Calculations on Cr on Fe's site in bcc Fe (Im-3m) with PBEsol (remark: the same calculation in RPBE missed its lab check) yield a one third of the trace of the isotropic elastic dipole tensor, Tr(P)/3 (positive if the defect expands the lattice) of 2.0 eV.
Calculations on Y_In in cubic InP (F-43m) (lowest-energy structure taken separately for each charge) with r²SCAN yield an isotropic elastic dipole in charge state 0 (positive for lattice expansion) of 4.8 eV.